First-principles data

Formula & Symmetry & Theory & Net moment [μB per atom] \\
\hline
CsReCl6 & R-3 & r2SCAN+rVV10 & 0.2 \\
Ca3Ce2UAs6 & C2/m & r2SCAN+rVV10 & 0.0 \\
V2MoO6 & P42/mnm & r2SCAN+U & 0.4 \\
Cs4Pb3PuBr12 & C2/m & r2SCAN+U & 0.3 \\